DFT results

triiron tetraselenide (C2/m), under uniaxial strain of -3% in the [100] direction, other dimensions fixed by PET-OMat-S (machine-learned potential) => energy relative to the unstrained cell 4.386 meV/atom, uniaxial stress, positive in tension -2.885 GPa
Al₃As₄Ga (R3m), -1% (0001) biaxial strain by WC => energy relative to the unstrained cell 2.312 meV/atom, mean in-plane stress, positive in tension -1.622 GPa
α-arsenic, +1.2% (0001) biaxial strain by r²SCAN+rVV10 => energy relative to the unstrained cell 2.765 meV/atom, mean in-plane stress, positive in tension 1.666 GPa
boron nitride (Fmm2), +1.5% shear, axes [100] and [010] by GFN1-xTB (tight binding) => energy relative to the unstrained cell 0.005 meV/atom, shear stress 0.010 GPa
EuHCl (P4/nmm), +1% uniaxial strain along [110] by PET-OMat-S (machine-learned potential) => energy relative to the unstrained cell 0.380 meV/atom, uniaxial stress, positive in tension 0.636 GPa
delafossite copper(I) aluminate (R3̄m), under uniaxial strain of +3% in the [11̄00] direction, other dimensions fixed by rigid-ion Morse (force field) => energy relative to the unstrained cell 7.319 meV/atom, uniaxial stress, positive in tension 7.600 GPa
zirconium triselenide (P2₁/m), +1.5% shear, axes [010] and [100] by r²SCAN+D3(BJ) => energy relative to the unstrained cell 0.447 meV/atom, shear stress 0.400 GPa
Fe₂Mn (Fmmm), ε_biax = +1.6% in the (001) plane, all other strains zero by MEAM (force field) => energy relative to the unstrained cell 7.005 meV/atom, mean in-plane stress, positive in tension 5.647 GPa
alpha-gallia, +4.5% shear, axes [112̄0] and [11̄00] by GFN1-xTB (tight binding) => energy relative to the unstrained cell 3.169 meV/atom, shear stress 2.184 GPa
S₂Se₂TiW (P6̄m2), -2.4% (0001) biaxial strain by rev-vdW-DF2 => energy relative to the unstrained cell 16.11 meV/atom, mean in-plane stress, positive in tension -5.526 GPa
TiMnTe4 (P-3m1), +1.5% biaxial strain in the (0001) plane by rev-vdW-DF2 => energy relative to the unstrained cell 1.950 meV/atom, mean in-plane stress, positive in tension 0.957 GPa
BiSbSc₈Te₆ (Fmm2), ε_[010] = +1%, uniaxial by SevenNet-0 (machine-learned potential) => energy relative to the unstrained cell 0.471 meV/atom, uniaxial stress, positive in tension 0.588 GPa
rutile stannic oxide (P4₂/mnm), +1.5% (100) biaxial strain by WC => energy relative to the unstrained cell 3.859 meV/atom, mean in-plane stress, positive in tension 3.293 GPa
Cu2HgSnS4 (I-42m), -1.5% uniaxial strain along [100] by DFT-PBEsol => energy relative to the unstrained cell 0.629 meV/atom, uniaxial stress, positive in tension -0.588 GPa
AlCl₆Sc, freestanding sheet, biaxial in-plane strain ε = +1.5% by DFT (LDA) => energy relative to the unstrained cell 2.368 meV/atom, mean in-plane stress, positive in tension 0.625 N/m
AuHf₂Ni₂ (P4/mbm), -2% (100) biaxial strain by DFT-r2SCAN (remark: doubtful) => energy relative to the unstrained cell 11.72 meV/atom
C₂₈H₁₄Cl₂N₄ (P1̄), +0.75% (001) biaxial strain by r²SCAN+D3(BJ) => energy relative to the unstrained cell 0.064 meV/atom, mean in-plane stress, positive in tension 0.142 GPa
Zr3GeO8 (I-42m), +1.2% shear strain between [001] and [110] by DFT-PBEsol => energy relative to the unstrained cell 0.160 meV/atom, shear stress 0.389 GPa
pyrite-type PbO2 (Pa-3), +3% uniaxial strain along [111], other dimensions held by DFT (LDA) => energy relative to the unstrained cell 8.197 meV/atom, uniaxial stress, positive in tension 7.240 GPa
α-PbO (P4/nmm), +1% uniaxial strain along [110] by DFT (LDA) => energy relative to the unstrained cell 0.792 meV/atom, uniaxial stress, positive in tension 1.360 GPa
Ir5CoAl4 (P4/mmm), -1% biaxial strain in the (001) plane by MACE-MPA-0 (machine-learned potential) => energy relative to the unstrained cell 2.101 meV/atom, mean in-plane stress, positive in tension -2.490 GPa
Ge₃PbSSe₃ (Cm), under uniaxial strain of -2.25% in the [010] direction, other dimensions fixed by vdW-DF2 => energy relative to the unstrained cell 3.190 meV/atom, uniaxial stress, positive in tension -1.552 GPa
S₃Se₄Zn₇ (Imm2), -1% (001) biaxial strain by MACE-MPA-0+D3(BJ) (machine-learned potential) => energy relative to the unstrained cell 0.960 meV/atom, mean in-plane stress, positive in tension -0.731 GPa
AgAl₅CuPt (P4mm), ε_[001] = +0.75%, uniaxial by EAM (force field) (remark: doubtful: it relaxed to a cell whose proportions differ from the given one's by over 8%) => energy relative to the unstrained cell 0.144 meV/atom, uniaxial stress, positive in tension 0.391 GPa